Simulation summary

Formula & Symmetry & Method & net magnetization [μB/atom] \\
\hline
RbAg₇B₂₄O₄₀ & P1 & r²SCANh & 0.0 \\
Zn₁₆PSe₁₅ & Cm & r²SCANh & 0.0 \\